Relaxed structures from a DFT study of interstitial H near the interface of SiO2 on the polar faces of Al0.25Ga0.75N

They can include metastable forms and reference structures, such as a clean host or a free molecule. Learned potentials proposed many of the starting structures, and made any amorphous part.

A periodic cell (Al20Ga59H7N75O73Si33, charge +1), relaxed in r2SCAN:
267
Lattice="11.4786 0 0 -0.4415 11.4701 0 0.8757 -0.6175 24.9292" pbc="T T T"
N 2.284 8.84 0.436
N 8.485 7.165 0.481
N 4.614 11.045 0.578
N 9.394 4.146 0.675
N 6.236 4.888 0.738
N 3.286 5.717 0.711
N 0.147 6.443 0.685
N 5.412 7.922 0.675
N 7.752 10.359 0.745
N 1.877 0.417 0.844
N 7.213 1.892 0.845
N 1.026 3.393 0.836
N 10.728 9.567 0.821
N 10.372 1.128 0.898
N 4.122 2.69 0.929
Ga 10.285 7.706 1.23
Ga 4.074 9.27 1.234
Ga 3.724 0.853 1.317
Ga 11.147 4.697 1.335
Ga 8.025 5.397 1.264
Ga 1.905 7.023 1.265
Ga 7.21 8.508 1.284
Al 1.034 10.068 1.276
Ga 6.773 0.092 1.369
Ga 9.007 2.387 1.399
Ga 2.776 3.974 1.424
Al 5.01 6.163 1.378
Al 9.47 10.862 1.422
Al 0.591 1.657 1.451
Ga 5.896 3.168 1.494
N 8.029 5.448 3.238
N 1.965 7.013 3.245
N 10.268 7.722 3.2
N 7.156 8.493 3.227
N 4.098 9.225 3.213
N 1.091 9.986 3.186
N 6.767 0.085 3.289
N 3.721 0.852 3.274
N 0.618 1.642 3.308
N 8.968 2.401 3.334
N 11.164 4.69 3.275
N 5.002 6.218 3.271
N 9.426 10.794 3.283
N 5.903 3.204 3.399
N 2.803 3.996 3.351
Ga 1.94 0.328 3.88
Ga 10.318 1.122 3.929
Ga 4.116 2.655 3.948
Ga 1.024 3.435 3.946
Ga 9.388 4.208 3.925
Al 6.313 4.975 3.924
Al 3.255 5.749 3.908
Ga 0.156 6.481 3.876
Ga 8.51 7.224 3.888
Al 5.421 7.987 3.863
Al 2.369 8.76 3.881
Ga 10.771 9.503 3.858
Ga 7.655 10.271 3.923
Ga 4.563 11.019 3.925
Ga 7.205 1.877 3.97
N 1.935 0.342 5.817
N 6.322 4.973 5.813
N 3.229 5.759 5.806
N 0.182 6.454 5.843
N 8.519 7.249 5.836
N 5.413 8.03 5.769
N 2.4 8.741 5.801
N 10.77 9.517 5.801
N 10.315 1.112 5.856
N 7.188 1.838 5.896
N 4.111 2.65 5.88
N 0.992 3.446 5.872
N 9.439 4.214 5.866
N 7.619 10.311 5.867
N 4.596 11.009 5.878
Al 1.924 6.985 6.423
Al 6.762 0.089 6.489
Ga 3.696 0.843 6.484
Ga 0.614 1.624 6.475
Ga 8.979 2.398 6.461
Ga 5.895 3.188 6.494
Ga 2.778 3.962 6.46
Al 11.181 4.699 6.455
Ga 8.077 5.465 6.518
Ga 5.008 6.248 6.506
Ga 10.3 7.746 6.459
Ga 7.173 8.506 6.502
Al 4.138 9.255 6.454
Ga 1.053 10.033 6.458
Ga 9.429 10.782 6.453
N 11.184 4.671 8.336
N 1.93 6.964 8.32
N 6.761 0.108 8.38
N 3.673 0.888 8.433
N 0.651 1.579 8.414
N 8.978 2.386 8.375
N 5.866 3.228 8.443
N 2.812 3.921 8.391
N 10.278 7.773 8.403
N 4.178 9.233 8.365
N 1.068 10.096 8.42
N 9.439 10.769 8.384
N 8.037 5.446 8.466
N 5.061 6.248 8.497
N 7.135 8.483 8.461
Al 4.117 2.678 8.949
Ga 0.12 6.466 8.948
Ga 2.381 8.76 8.926
Ga 10.311 1.104 8.98
Ga 7.209 1.91 9.031
Ga 1.033 3.394 9.041
Ga 9.418 4.168 9.024
Ga 3.273 5.688 9.038
Ga 7.66 10.284 9.009
Ga 4.562 11.044 9.034
Al 1.958 0.371 9.052
Al 6.322 4.952 9.138
Ga 8.517 7.241 9.109
Ga 10.778 9.539 9.079
Al 5.423 8.01 9.157
N 4.09 2.729 10.785
N 10.305 1.121 10.882
N 9.436 4.105 10.933
N 0.157 6.491 10.87
N 2.364 8.689 10.864
N 7.697 10.291 10.923
N 1.996 0.392 11.001
N 7.259 1.915 10.98
N 0.997 3.312 10.983
N 3.205 5.724 11.023
N 8.54 7.243 11.048
N 4.536 11.025 11.019
N 6.32 4.933 11.098
N 5.347 8.08 11.148
N 10.829 9.58 11.076
Al 1.877 6.955 11.205
Ga 6.797 0.113 11.529
Ga 3.81 1.003 11.518
Ga 11.201 4.673 11.525
Ga 9.436 10.833 11.547
Al 0.556 1.544 11.566
Al 9.025 2.371 11.563
Ga 5.824 3.083 11.587
Ga 1.179 10.055 11.572
Ga 2.752 3.893 11.662
Ga 8.165 5.408 11.67
Ga 10.334 7.741 11.748
Ga 7.223 8.539 11.69
Al 3.949 9.338 11.671
Ga 4.979 6.215 11.805
O 5.079 1.971 13.039
O 2.711 9.751 13.122
O 11.725 0.962 13.184
H 2.801 3.784 13.181
O 6.947 -0.077 13.299
O 9.315 2.135 13.256
O 11.398 5.133 13.266
H 10.545 7.856 13.261
O 8.702 5.253 13.385
O 7.545 8.908 13.458
O 4.991 6.031 13.63
O 9.102 11.036 13.727
Si 10.306 1.085 13.962
Si 7.52 10.404 14.04
Si 10.093 5.231 14.195
O 3.27 7.685 14.629
Si 5.217 2.26 14.652
Si 3.027 9.272 14.694
O 6.399 3.399 14.779
O 4.427 10.012 14.948
Si 4.149 6.351 14.967
O 3.745 2.704 15.158
O 10.164 3.998 15.235
O 10.109 6.549 15.179
O 3.013 5.219 15.264
O 10.631 1.452 15.501
O 5.623 1.002 15.571
O 6.962 10.478 15.57
O 1.165 3.227 15.694
Si 2.701 3.735 15.834
O 1.903 9.551 15.829
O 7.772 5.575 15.908
Si 5.412 10.906 15.866
Si 11.078 2.946 16.018
Si 7.136 4.06 16.075
O 5.062 6.587 16.33
Si 8.963 6.661 16.295
O 8.65 8.261 16.535
O 10.933 9.66 16.683
O 8.14 2.99 16.761
O 5.934 4.267 17.15
Si 0.991 9.4 17.175
O 2.984 3.763 17.407
Si 9.48 9.385 17.371
O 4.958 10.56 17.373
O 10.635 3.048 17.588
Si 5.602 5.769 17.659
O 8.618 10.734 17.682
O 9.485 6.179 17.755
O 1.107 7.948 17.937
Si 9.082 2.961 18.091
O 1.466 10.546 18.247
O 6.931 6.282 18.494
Si 3.15 4.609 18.75
O 4.398 5.645 18.722
Si 5.397 -0.451 18.916
O 8.901 1.589 18.918
Si 8.439 5.779 18.926
O 9.87 8.902 18.876
Si 8.487 0.042 19.001
O 1.846 5.539 18.982
O 4.502 0.895 19.098
O 8.591 4.166 19.079
O 6.916 -0.062 19.245
Si 1.408 7.063 19.287
Si 1.703 -0.363 19.766
O 3.425 3.442 19.828
O 4.461 9.745 19.817
O 2.122 1.184 19.981
Si 3.607 1.861 20.066
O 2.625 7.803 20.062
Si 9.979 9.834 20.202
O 11.201 10.879 20.178
O 8.911 6.499 20.295
O 11.595 6.88 20.272
O 8.674 10.789 20.339
Si 3.278 9.117 20.733
O 2.147 10.269 20.83
Si 10.207 7.112 21.05
O 10.079 8.709 21.339
O 4.385 1.871 21.487
O 5.909 -0.25 22.082
O 3.671 8.717 22.281
H 8.302 -0.316 22.445
Si 5.299 1.156 22.574
O 10.134 6.424 22.555
O 5.335 4.148 23.244
O 1.56 7.306 23.214
O 6.219 8.622 23.16
O 6.502 1.931 23.349
O 11.499 4.235 23.279
O 2.75 4.699 23.329
O 10.163 1.899 23.372
O 8.793 4.129 23.377
O 7.402 6.233 23.384
O 7.763 10.819 23.357
O 1.581 0.9 23.468
O 4.691 6.594 23.511
O 8.782 8.282 23.533
O 10.33 10.398 23.511
Si 2.68 8.385 23.551
Ga 5.827 10.295 23.573
O 4.179 0.57 23.691
Ga 7.024 3.738 23.724
Ga 1.184 5.565 23.66
Si 8.974 6.679 23.662
O 1.959 9.859 23.67
Si 10.209 3.453 23.791
Si 4.198 5.066 23.839
Si 6.155 7.21 23.833
Ga 11.317 0.624 23.864
Si 8.933 9.793 23.945
Si 2.726 -0.063 24.013
H 1.933 2.774 24.74
H 11.582 9.024 24.727
H 8.033 1.297 24.752
H 5.082 2.127 24.846

A periodic cell (Al20Ga59H7N75O73Si33, charge +1), relaxed in r2SCAN:
267
Lattice="11.4786 0 0 -0.4415 11.4701 0 0.8757 -0.6175 24.9292" pbc="T T T"
N 2.293 8.865 0.439
N 8.483 7.138 0.469
N 4.604 11.073 0.589
N 9.413 4.174 0.727
N 3.29 5.732 0.719
N 0.166 6.468 0.712
N 5.418 7.931 0.682
N 1.867 0.441 0.844
N 1.027 3.41 0.846
N 6.249 4.893 0.754
N 10.746 9.579 0.819
N 7.773 10.283 0.819
N 10.347 1.14 0.9
N 7.222 1.903 0.87
N 4.128 2.707 0.955
Ga 10.289 7.726 1.228
Ga 4.084 9.308 1.231
Ga 3.724 0.861 1.324
Ga 8.034 5.404 1.333
Ga 1.922 7.058 1.284
Ga 7.219 8.475 1.306
Al 1.045 10.089 1.278
Ga 6.78 0.08 1.353
Al 0.574 1.669 1.447
Ga 9.005 2.395 1.43
Ga 2.78 3.985 1.435
Ga 11.175 4.724 1.371
Al 5.009 6.178 1.388
Al 9.478 10.857 1.431
Ga 5.902 3.161 1.513
N 10.268 7.731 3.202
N 7.16 8.481 3.247
N 4.106 9.232 3.219
N 1.097 9.996 3.189
N 6.774 0.089 3.293
N 3.72 0.862 3.285
N 0.615 1.653 3.309
N 11.171 4.703 3.3
N 8.031 5.452 3.277
N 5.006 6.221 3.279
N 1.972 7.026 3.259
N 9.437 10.802 3.295
N 8.972 2.412 3.358
N 5.907 3.211 3.416
N 2.804 4.007 3.362
Ga 1.94 0.339 3.882
Ga 10.322 1.127 3.941
Al 6.311 4.978 3.946
Al 3.258 5.757 3.919
Ga 0.162 6.497 3.888
Ga 8.518 7.234 3.913
Al 5.423 7.992 3.874
Al 2.378 8.775 3.888
Ga 10.779 9.512 3.865
Ga 7.659 10.274 3.92
Ga 4.57 11.028 3.924
Ga 7.207 1.875 3.979
Ga 4.117 2.661 3.956
Ga 1.03 3.439 3.957
Ga 9.398 4.211 3.951
N 1.936 0.348 5.821
N 6.323 4.978 5.83
N 3.232 5.765 5.814
N 5.416 8.033 5.779
N 2.404 8.749 5.808
N 10.775 9.52 5.807
N 10.319 1.116 5.866
N 7.191 1.842 5.906
N 4.114 2.656 5.888
N 0.995 3.449 5.881
N 9.444 4.219 5.885
N 0.186 6.461 5.853
N 8.525 7.253 5.855
N 7.623 10.313 5.87
N 4.599 11.014 5.882
Al 1.928 6.993 6.429
Al 6.766 0.09 6.492
Ga 3.698 0.846 6.485
Ga 0.617 1.627 6.483
Ga 8.982 2.4 6.469
Ga 5.897 3.19 6.502
Ga 2.781 3.966 6.465
Al 11.186 4.704 6.465
Ga 8.08 5.469 6.531
Ga 5.009 6.254 6.517
Ga 10.306 7.752 6.471
Ga 7.175 8.512 6.508
Al 4.141 9.261 6.458
Ga 1.056 10.04 6.463
Ga 9.432 10.784 6.457
N 11.189 4.674 8.344
N 1.932 6.967 8.325
N 6.765 0.109 8.383
N 3.676 0.889 8.434
N 0.654 1.58 8.421
N 8.981 2.386 8.382
N 5.87 3.229 8.45
N 2.815 3.924 8.395
N 10.282 7.776 8.413
N 4.181 9.235 8.368
N 1.071 10.099 8.425
N 9.442 10.77 8.389
N 8.04 5.448 8.477
N 5.063 6.25 8.505
N 7.137 8.484 8.467
Al 4.119 2.679 8.949
Ga 2.384 8.763 8.928
Ga 10.314 1.104 8.984
Ga 7.212 1.909 9.033
Ga 1.037 3.394 9.043
Ga 9.422 4.168 9.026
Ga 3.275 5.69 9.041
Ga 0.124 6.469 8.953
Ga 7.663 10.285 9.013
Ga 4.564 11.046 9.036
Al 1.963 0.373 9.058
Al 6.324 4.954 9.142
Ga 8.521 7.244 9.114
Ga 10.783 9.542 9.085
Al 5.425 8.013 9.159
N 4.09 2.73 10.782
N 10.308 1.118 10.885
N 9.44 4.101 10.934
N 0.159 6.49 10.874
N 2.366 8.689 10.863
N 7.7 10.289 10.928
N 2.001 0.392 11.005
N 7.261 1.914 10.982
N 1 3.308 10.985
N 3.205 5.724 11.024
N 4.539 11.024 11.019
N 6.321 4.932 11.101
N 8.543 7.243 11.053
N 5.349 8.08 11.148
N 10.834 9.579 11.082
Al 1.879 6.956 11.205
Ga 6.798 0.111 11.531
Ga 3.816 1.005 11.526
Ga 11.206 4.67 11.52
Ga 9.439 10.83 11.546
Al 0.559 1.54 11.568
Al 9.027 2.368 11.565
Ga 5.825 3.081 11.577
Ga 1.184 10.056 11.579
Ga 2.754 3.892 11.659
Ga 8.168 5.406 11.665
Ga 7.224 8.537 11.692
Al 3.952 9.339 11.664
Ga 4.978 6.216 11.8
Ga 10.336 7.741 11.752
O 5.067 1.935 13.017
O 2.698 9.752 13.114
O 11.723 0.95 13.184
H 2.805 3.781 13.176
O 6.951 -0.077 13.301
O 9.313 2.122 13.257
O 11.41 5.119 13.262
H 10.549 7.854 13.265
O 8.709 5.24 13.377
O 7.537 8.9 13.462
O 4.98 6.038 13.626
O 9.1 11.023 13.732
Si 10.303 1.069 13.96
Si 7.516 10.396 14.042
Si 10.101 5.215 14.182
Si 5.206 2.235 14.627
O 3.241 7.679 14.632
O 6.389 3.375 14.737
Si 3.019 9.271 14.681
O 4.43 9.994 14.918
Si 4.126 6.346 14.956
O 3.733 2.688 15.118
O 10.162 3.981 15.221
O 2.995 5.207 15.241
O 10.113 6.531 15.166
O 10.627 1.433 15.5
O 5.607 0.989 15.561
O 6.949 10.468 15.57
O 1.159 3.209 15.673
Si 2.695 3.717 15.8
O 1.904 9.58 15.816
O 7.76 5.549 15.875
Si 5.396 10.891 15.854
Si 11.075 2.929 16.004
Si 7.127 4.032 16.034
O 5.036 6.569 16.323
Si 8.954 6.628 16.267
O 8.64 8.223 16.522
O 10.922 9.634 16.642
O 8.133 2.958 16.715
O 5.924 4.238 17.109
Si 0.98 9.407 17.148
Si 9.478 9.35 17.341
O 2.996 3.731 17.369
O 4.91 10.546 17.351
O 10.627 3.036 17.571
Si 5.582 5.732 17.633
O 8.608 10.689 17.647
O 9.473 6.126 17.723
O 1.119 7.949 17.893
Si 9.069 2.917 18.049
O 1.412 10.551 18.239
O 6.914 6.245 18.464
Si 3.129 4.577 18.713
O 4.394 5.594 18.711
O 9.9 8.864 18.846
Si 5.373 -0.466 18.898
O 8.908 1.543 18.867
O 1.831 5.525 18.905
Si 8.413 5.716 18.875
Si 8.467 0.005 18.96
O 8.555 4.108 19.041
O 4.462 0.867 19.098
O 6.895 -0.063 19.188
Si 1.431 7.053 19.227
Si 1.688 -0.4 19.777
O 3.343 3.414 19.8
O 4.47 9.719 19.796
O 2.102 1.143 20.026
O 2.649 7.765 20.013
Si 3.582 1.844 20.068
O 8.907 6.415 20.249
O 11.609 6.88 20.216
Si 9.951 9.809 20.164
O 11.196 10.813 20.226
O 8.649 10.733 20.275
Si 3.294 9.077 20.709
O 2.145 10.208 20.801
Si 10.211 7.021 20.968
O 9.995 8.629 21.295
O 4.405 1.937 21.456
O 5.785 -0.223 22.116
O 3.677 8.662 22.243
O 10.131 6.414 22.494
H 9.332 8.469 22.543
Si 5.27 1.217 22.585
O 5.342 4.212 23.23
O 1.541 7.372 23.238
O 6.241 8.663 23.173
O 6.507 1.997 23.336
O 11.536 4.308 23.318
O 2.763 4.742 23.321
O 7.356 6.272 23.348
O 10.115 2.024 23.398
O 1.503 0.91 23.49
O 8.882 4.436 23.512
O 4.677 6.644 23.54
O 8.907 8.298 23.46
Si 2.707 8.423 23.543
O 8.177 -0.562 23.584
Si 8.972 6.325 23.646
O 2.038 9.918 23.633
Ga 5.98 10.39 23.552
O 10.282 10.407 23.552
O 4.106 0.758 23.71
Ga 1.23 5.631 23.696
Ga 6.994 3.773 23.773
Si 6.144 7.262 23.843
Ga 11.222 0.653 23.854
Si 10.269 3.541 23.872
Si 4.202 5.11 23.851
Si 2.708 0.004 24.012
Si 8.844 9.87 24.019
H 1.93 2.796 24.75
H 11.579 9.043 24.726
H 8.06 1.266 24.773
H 5.069 2.13 24.871

A periodic cell (Al20Ga59H7N75O73Si33, net moment 1 μB), relaxed in r2SCAN:
267
Lattice="11.4786 0 0 -0.4415 11.4701 0 0.8757 -0.6175 24.9292" pbc="T T T"
N 2.281 8.838 0.409
N 8.47 7.193 0.468
N 9.381 4.162 0.641
N 5.402 7.937 0.648
N 4.61 11.057 0.611
N 6.224 4.9 0.714
N 3.279 5.719 0.688
N 0.136 6.446 0.662
N 1.878 0.413 0.818
N 7.207 1.903 0.835
N 1.017 3.397 0.813
N 10.733 9.568 0.804
N 7.763 10.339 0.791
N 10.369 1.138 0.883
N 4.106 2.69 0.91
Ga 8.017 5.413 1.238
Ga 1.893 7.026 1.244
Ga 10.274 7.716 1.212
Ga 4.064 9.276 1.224
Ga 3.72 0.852 1.326
Ga 11.133 4.701 1.315
Ga 7.2 8.525 1.29
Al 1.03 10.062 1.259
Ga 6.796 0.096 1.372
Al 0.585 1.659 1.43
Ga 9.001 2.397 1.375
Ga 2.764 3.981 1.41
Al 4.999 6.178 1.358
Al 9.47 10.861 1.404
Ga 5.889 3.172 1.474
N 11.145 4.694 3.25
N 8.007 5.453 3.21
N 4.982 6.225 3.248
N 1.948 7.017 3.218
N 10.249 7.725 3.178
N 7.13 8.494 3.224
N 4.079 9.228 3.197
N 1.077 9.989 3.163
N 6.749 0.096 3.29
N 3.701 0.86 3.267
N 0.607 1.649 3.284
N 8.949 2.412 3.308
N 2.785 4.004 3.331
N 9.417 10.803 3.268
N 5.881 3.212 3.376
Ga 10.753 9.507 3.84
Ga 1.919 0.331 3.869
Ga 10.3 1.132 3.903
Ga 4.097 2.664 3.94
Ga 1.006 3.442 3.929
Ga 9.368 4.215 3.905
Al 6.292 4.982 3.906
Al 3.235 5.756 3.895
Ga 0.139 6.485 3.857
Ga 8.488 7.227 3.87
Al 5.398 7.991 3.857
Al 2.35 8.762 3.865
Ga 7.64 10.278 3.904
Ga 4.545 11.023 3.915
Ga 7.187 1.889 3.954
N 1.902 0.344 5.797
N 10.283 1.125 5.823
N 9.411 4.223 5.841
N 6.289 4.977 5.792
N 3.199 5.766 5.788
N 0.16 6.457 5.816
N 8.486 7.248 5.809
N 5.378 8.031 5.756
N 2.371 8.742 5.773
N 10.738 9.518 5.773
N 7.586 10.315 5.84
N 7.157 1.849 5.876
N 4.08 2.656 5.865
N 0.965 3.455 5.85
N 4.56 11.011 5.862
Ga 8.948 2.408 6.443
Al 11.151 4.707 6.439
Al 1.897 6.996 6.419
Ga 10.268 7.743 6.431
Al 4.099 9.255 6.446
Ga 1.022 10.028 6.439
Ga 9.395 10.793 6.419
Al 6.729 0.095 6.463
Ga 3.66 0.847 6.473
Ga 0.578 1.632 6.452
Ga 5.862 3.194 6.488
Ga 2.749 3.971 6.452
Ga 8.044 5.467 6.502
Ga 4.976 6.25 6.501
Ga 7.142 8.51 6.478
N 6.716 0.117 8.343
N 11.145 4.68 8.315
N 1.896 6.982 8.311
N 4.131 9.23 8.347
N 9.385 10.787 8.335
N 3.621 0.89 8.418
N 0.6 1.591 8.379
N 8.934 2.399 8.353
N 5.822 3.23 8.432
N 2.779 3.932 8.38
N 7.992 5.441 8.443
N 10.233 7.758 8.358
N 7.097 8.483 8.427
N 1.016 10.087 8.378
N 5.021 6.245 8.484
Al 4.074 2.681 8.944
Ga 0.089 6.478 8.935
Al 1.885 0.355 9.018
Ga 10.264 1.112 8.954
Ga 7.168 1.909 9.015
Ga 0.995 3.404 9.017
Ga 9.381 4.177 9.013
Ga 3.227 5.705 9.046
Ga 2.331 8.784 8.976
Ga 10.714 9.535 9.026
Ga 7.612 10.29 8.973
Ga 4.523 11.036 9.004
Al 6.282 4.953 9.138
Ga 8.477 7.236 9.082
Al 5.386 8.011 9.137
N 4.046 2.71 10.789
N 1.885 0.393 10.923
N 10.252 1.135 10.856
N 0.959 3.341 10.95
N 9.398 4.114 10.923
N 0.122 6.506 10.851
N 2.318 8.731 10.906
N 7.617 10.305 10.88
N 7.218 1.913 10.953
N 3.158 5.736 11.032
N 8.487 7.221 11.013
N 10.681 9.554 10.951
N 4.485 11.022 10.975
N 6.279 4.928 11.098
N 5.333 8.068 11.099
Al 1.835 6.997 11.228
Ga 3.675 0.942 11.352
Ga 6.723 0.121 11.511
Al 0.512 1.574 11.511
Al 8.974 2.378 11.542
Ga 11.168 4.697 11.505
Ga 9.369 10.833 11.473
Ga 5.786 3.076 11.594
Ga 7.191 8.538 11.641
Ga 2.71 3.893 11.659
Ga 8.129 5.409 11.681
Ga 10.272 7.766 11.698
Al 3.949 9.315 11.69
Ga 0.98 10.047 11.742
Ga 4.944 6.23 11.793
O 5.19 2.061 13.075
O 11.696 1.15 13.167
O 9.217 2.163 13.249
H 2.766 3.759 13.179
H 10.461 7.84 13.214
O 6.884 -0.173 13.272
O 11.385 5.134 13.252
O 3.235 9.538 13.288
O 8.693 5.254 13.402
O 7.608 8.888 13.4
O 4.964 6.13 13.63
O 9.107 11.075 13.612
Si 10.269 1.143 13.911
Si 7.562 10.388 13.962
Si 10.093 5.233 14.198
Si 5.286 2.254 14.678
O 6.399 3.444 14.902
Si 3.203 9.183 14.865
Si 4.212 6.28 15.046
O 3.282 7.593 15.042
O 3.785 2.572 15.218
O 10.115 6.548 15.194
O 10.219 4.009 15.258
O 3.119 5.091 15.27
O 4.53 9.886 15.422
O 5.749 0.977 15.546
O 10.587 1.446 15.473
O 7.136 10.492 15.526
O 1.209 3.155 15.727
O 1.893 9.578 15.791
Si 2.756 3.634 15.857
Si 5.62 10.925 15.946
Si 11.105 2.909 16.011
O 7.839 5.523 16.012
Si 7.196 4.014 16.186
Si 9.012 6.643 16.35
O 5.207 6.422 16.365
O 8.662 8.234 16.608
O 10.892 9.726 16.729
O 8.22 2.919 16.802
Si 0.979 9.428 17.125
O 3.047 3.711 17.437
O 6.068 4.173 17.35
Si 9.456 9.387 17.438
O 5.474 10.769 17.543
O 10.7 2.981 17.6
Si 5.701 5.698 17.748
O 9.572 6.176 17.804
O 8.506 10.675 17.823
O 1.064 7.973 17.905
Si 9.159 2.915 18.13
O 1.504 10.556 18.207
O 7.011 6.255 18.585
Si 3.184 4.622 18.74
O 4.452 5.634 18.767
O 1.887 5.573 18.898
O 9.905 8.893 18.925
Si 5.519 -0.363 19.032
O 8.945 1.561 18.987
Si 8.532 5.756 18.975
O 4.574 0.955 19.124
O 8.696 4.141 19.107
Si 8.522 0.028 19.17
Si 1.422 7.083 19.232
Si 1.739 -0.345 19.713
O 6.968 0.005 19.698
O 4.506 9.792 19.822
O 2.142 1.212 19.901
O 3.422 3.486 19.868
Si 3.605 1.902 20.045
O 2.649 7.853 19.967
Si 10.061 9.82 20.25
O 11.253 10.894 20.155
O 8.997 6.481 20.344
O 11.666 6.841 20.282
O 8.766 10.758 20.444
Si 3.291 9.135 20.695
O 2.199 10.322 20.792
Si 10.295 7.103 21.087
H 6.616 -0.209 21.368
O 10.233 8.699 21.377
O 4.339 1.872 21.496
O 5.907 -0.236 22.062
O 3.65 8.704 22.23
Si 5.25 1.216 22.599
O 10.166 6.462 22.611
O 6.118 8.643 23.118
O 5.327 4.134 23.223
O 11.489 4.243 23.237
O 1.576 7.285 23.178
O 6.472 1.932 23.339
O 10.199 1.906 23.341
O 8.776 4.088 23.319
O 2.745 4.684 23.313
O 1.597 0.885 23.447
O 7.407 6.264 23.364
O 8.167 -0.57 23.496
O 4.692 6.582 23.48
O 8.723 8.35 23.506
Si 2.686 8.372 23.521
O 4.211 0.464 23.638
Ga 1.176 5.558 23.644
O 1.948 9.837 23.637
O 10.319 10.385 23.558
Ga 7.025 3.764 23.715
Si 8.966 6.768 23.661
Ga 6.01 10.327 23.666
Ga 11.314 0.611 23.842
Si 10.203 3.454 23.755
Si 4.192 5.061 23.822
Si 6.144 7.232 23.806
Si 2.72 -0.096 23.995
Si 8.859 9.877 23.952
H 8.05 1.252 24.74
H 1.923 2.781 24.718
H 11.56 9.037 24.712
H 5.075 2.136 24.83
